DFT results

Q: What does DSH give for monoclinic Ga₃Al₃InP₄Sb₃ (Cm) (biaxial ε_∥ = +1.5%, (001) plane)?
A: The computed direct band gap is 1.038 eV.

Task: estimate the MS-PBEl result for PdAu7 (Fm-3m).
Answer: mean density of states in a window of roughly ±0.2 eV centred on E_F 0.319 states/eV per atom

Task: estimate the DFT (LDA) result for trigonal Mn₃MgSe₃Te (P3m1) (remark: not the ground state).
Answer: net magnetization 1.83 Bohr magnetons per atom

Q: What does DFT-PBEsol give for monoclinic MoTiC (Cm) (remark: without LO-TO splitting)?
A: The highest phonon wavenumber at q = 0 (without LO–TO splitting) is 724 cm-1.